compound & space group & system & method & remark & result \\
\hline
rhombohedral francium potassium iodide FrKI₂ & R3̄m & (101̄0) slab, 9.0 Å thick film & HSE06 & - & conduction band minimum below the vacuum level 2.3 eV \\
orthorhombic Ti-Ta-Ru compound Ti₅TaRu₆ & Immm & (001) slab, 19.5 Å thick film & r2SCAN & - & density of states N(E) averaged over approximately E_F ± 0.2 eV 0.481 states/eV per atom \\
monoclinic Ni-Ag-Cu-Ir compound NiAg₂CuIr₃ & Cm & - & MACE-MPA-0 (machine-learned potential) & - & average volume per atom 14 A^3/atom \\
ZrIrGa5 & P4/mmm & - & mBEEF & - & density of states N(E) averaged over approximately E_F ± 0.4 eV 0.356 states/eV per atom \\
rhombohedral CaTlSCl & R3m & - & rev-vdW-DF2 & - & lattice parameter a 4.057 Å; c 23.33 Å; crystal density 4.674 g/cm³; average nearest-neighbor distance 2.842 Å; mean interlayer distance 7.775 Å \\
orthorhombic Ga₄N₃As & Pmn2₁ & neutral nitrogen vacancy (VN) (site 2 of 3), 32-atom supercell & r2SCAN & - & mean outward displacement of first-shell atoms from the defect site -0.090 Å; largest host-atom relaxation distance 0.189 Å \\
tetragonal Ca-Y-Au compound CaY₂Au₃ & P4/mmm & nickel dopant on a gold site (NiAu) (14-fold site), 1 of 12 replaced & HSE06 & - & density of states N(E) averaged over approximately E_F ± 0.4 eV 0.491 states/eV per atom \\
tetragonal Rh-Pt-Al compound RhPtAl₂ & P4/mmm & - & PBEsol & - & average volume per atom 14 A^3/atom \\
cubic lithium strontium niobium oxide Li₃SrNb₄O₁₂ & Im3̄ & nitrogen dopant on an oxygen site (NO), 1 of 24 replaced & SevenNet-0 (machine-learned potential) & - & energy of substitution 3.0 eV \\
monoclinic Rh-Pt-In-Sn compound Rh₂Pt₄In₇Sn & Pm & - & PET-OMat-S (machine-learned potential) & - & E_form -0.4 eV/atom \\
monoclinic Pd-In compound PdIn & C2/m & neutral indium vacancy (VIn) (next to 6 Pd), 30-atom supercell & PBEsol & - & density of states N(E) averaged over approximately E_F ± 0.4 eV 0.397 states/eV per atom \\
Mn-Au compound MnAu₃ & - & slab model of the (100) surface, t ≈ 8 Å, outermost Au atoms replaced with Pd & PBEsol & - & theoretical bandgap 0.0 eV \\
AuCu & Pmma & Cd substituting for Au, 1 in 16 & AM05 & doubtful: it includes the strain energy of another functional's geometry & energy of substitution 0.0 eV \\
orthorhombic Nb₃CN₂ & Immm & (001) slab, 14.1 Å thick film & PBEsol & - & theoretical bandgap 0.0 eV \\
Cs2RbCrF6 & Fm-3m & - & HSE06 & - & magnetic moment per atom 0.3 μ_B/atom \\
monoclinic Ti-Nb-W-Al compound TiNbWAl₉ & Cm & tantalum dopant on a niobium site (TaNb), 1 of 5 replaced & OFR2 & doubtful: it includes the strain energy of another functional's geometry & energy of substitution 0.4 eV \\
hexagonal strontium zinc aluminum silicide Sr₄Zn₂AlSi₅ & P6̄m2 & - & r2SCAN+D4 & - & density of states N(E) averaged over approximately E_F ± 0.4 eV 0.354 states/eV per atom \\
YAl & Pm-3m & neutral Al vacancy, 32-atom cell, Al-rich & HSE06 & doubtful: it includes the strain energy of another functional's geometry & ΔE_f 1.2 eV \\
LaZnPO & P4/nmm & (100) surface, 12.0 Å film & r2SCAN & - & γ_surf 1.0 J/m^2 \\
Sc₃Sb₂Te & - & slab model of the (010) surface, around 12 Å thick, {110} surface in the parent cubic setting, substitutional Nb on the outermost Sb sites & PBEsol & - & workfunction 3.7 eV \\
SiBiTe3 & - & neutral Te-on-Bi antisite in a sheet, 30-atom cell & HSE06 & - & E_vac − E_VBM 4.4 eV \\
orthorhombic Ir-Pt-Cu-Al compound IrPt₂CuAl₈ & C222 & - & PBEsol & - & density of states N(E) averaged over approximately E_F ± 0.4 eV 0.412 states/eV per atom \\
Mo6CuPt & Pm-3 & - & GAM & - & compression modulus 239 GPa \\
TiSn2S6 & - & Nb substituting for Ti in a sheet, 1 in 4 & HSE06 & - & theoretical largest spacing between adjacent energy levels near the Fermi level 1.152 eV; theoretical ε(lowest unoccupied) − ε(highest occupied) 0.000 eV \\
trigonal copper germanium selenide & P31m & neutral selenium vacancy (VSe) (next to 2 Cu and 2 Ge), 36 atoms per supercell, pure elements as reference & PET-OMAD-S (machine-learned potential) & - & ΔE_f 0.8 eV \\
TiMoB4 & P6/mmm & - & rVV10 & - & density of states N(E) averaged over approximately E_F ± 0.4 eV 0.359 states/eV per atom \\
CoPt2Ni & R-3m & (11-20) surface, 8.0 Å film & PET-OMat-S (machine-learned potential) & - & γ_surf 2.2 J/m^2 \\
tetragonal Ba-Sr-Pt-Al compound BaSrPt₂Al₁₂ & I4/mmm & - & LDA & - & density of states N(E) averaged over approximately E_F ± 0.4 eV 0.285 states/eV per atom \\
niobium gallium carbide MAX phase & P6₃/mmc & hafnium dopant on a niobium site (HfNb), 1 of 16 replaced & PBEsol & - & density of states N(E) averaged over approximately E_F ± 0.4 eV 0.393 states/eV per atom \\
tetragonal niobium nickel silicide NbNi₂Si₂ & I4/mmm & (100) slab, 5.4 Å thick film & PET-OMat-S (machine-learned potential) & - & γ_surf 2.2 J/m^2 \\
tetragonal hafnium cadmium silicide Hf₅CdSi₄ & P4/m & intermediate pair configuration & SCAN+rVV10 & - & density of states N(E) averaged over approximately E_F ± 0.4 eV 0.390 states/eV per atom \\
hexagonal niobium molybdenum nitride NbMo₂N₃ & P6₃22 & - & PET-MAD-S 1.6 (machine-learned potential) & - & E_form -0.7 eV/atom \\